Simulation summary

compound, system, method, length of the new Mo-Ge bond in the product [Å]
"Ge(100)-2×1:H, with a single H on every dimer atom", "reaction Ge-H* + MoOCl4 → Ge-MoOCl3* + HCl, 1.28 nm² cell", r²SCAN+rVV10, 2.57